Calculated properties

Q: What does r2SCAN give for orthorhombic Nb5Si (Cmmm)?
A: The interband ε2 (3 eV) is 19 and the interband ε2 (5 eV) is 15.

Q: What does r2SCAN give for Zr5Ru4In (P4/mmm) (remark: metallic, and in good metals electrons carry most of the heat)?
A: The bulk over shear modulus is 2.23, the longitudinal sound speed is 5.26 km/s, the transverse sound speed is 2.79 km/s, the mean sound speed is 3.12 km/s, the Debye temperature is 352 K and the minimum lattice thermal conductivity is 0.87 W/(m K).

Q: What does r2SCAN+rVV10 give for rhombohedral Bi3Sb (R3m)?
A: The states at the Fermi level is 0.061 per eV per atom.

Q: What does r2SCAN give for tetragonal CrPd3Pt4 (I4/mmm)?
A: The nearest neighbours (Cr–Pt) is 2.72 Å, the nearest neighbours (Pd–Pt) is 2.72 Å and the nearest neighbours (Pd–Pd) is 2.76 Å.

Task: estimate the r2SCAN result for tetragonal Al4IrLa2Pd3 (P-4m2).
Answer: resistivity times mean free path along worst axis 34.4 ×10⁻¹⁶ Ω m²

Q: What does r2SCAN give for orthorhombic Ag2AlCa (Pnma)?
A: The nearest neighbours (Ag–Al) is 2.63 Å and the nearest neighbours (Ca–Ag) is 3.15 Å.

Q: What does r2SCAN give for tetragonal MgSrZn3 (P42/mmc)?
A: The quadrupole coupling size (Mg) is 7.16 MHz and the highest NQR line (Mg) is 2.15 MHz.

Task: estimate the r2SCAN+U result for rhombohedral B2CoCrO6 (R-3).
Answer: formation energy -2.2 eV/atom

Task: estimate the r2SCAN result for monoclinic CuPSe2Y4 (P2/m).
Answer: electrons per atom (filled shells, Y 4d) 2.1, band centre from the Fermi level (filled shells, Y 4d) -2.77 eV, electrons per atom (filled shells, Cu 3d) 9.7, band centre from the Fermi level (filled shells, Cu 3d) -3.32 eV, electrons per atom (filled shells, P 3p) 4.0 and band centre from the Fermi level (filled shells, P 3p) -3.08 eV

Q: What does r2SCAN give for tetragonal ordered SrPd2As0.5P1.5 (P-4m2)?
A: The elastic constant (C11) is 146 GPa, the elastic constant (C12) is 75.1 GPa, the elastic constant (C13) is 88.8 GPa, the elastic constant (C33) is 165 GPa, the elastic constant (C44) is 43.6 GPa and the elastic constant (C66) is 30.8 GPa.

Task: estimate the r2SCAN result for CrAg7 (Fm-3m).
Answer: reflectance (450 nm) 74 %, reflectance (550 nm) 76 %, reflectance (633 nm) 79 % and reflectance (650 nm) 80 %

Q: What does r2SCAN+rVV10 give for rhombohedral Cl8Rb6Sn (R-3)?
A: The band centre from the valence band top (filled shells, Cl 3p) is -1.91 eV.

Q: What does r2SCAN+rVV10 give for triclinic C16H10BrNO4 (P-1)?
A: The mean Bader charge (C) is 0.13 e, the mean Bader charge (H) is 0.09 e, the mean Bader charge (O) is -0.84 e, the mean Bader charge (N) is 0.37 e and the mean Bader charge (Br) is -0.03 e.

Task: estimate the r2SCAN result for tetragonal O4RhV (I41md).
Answer: electron mass (in the ab plane) 1.7 m_e and electron mass (along c) 1.9 m_e

Q: What does r2SCAN give for hexagonal NiSrZn (P-6m2)?
A: The states at the Fermi level per eV per atom of its element (Sr 4d) is 0.40, the states at the Fermi level per eV per atom of its element (Ni 3d) is 0.40 and the states at the Fermi level per eV per atom of its element (Zn 3d) is 0.009.

Q: What does r2SCAN give for trigonal Al2C2Cr3Ti (P3m1)?
A: The magnetic moment is 0.0 μB/atom.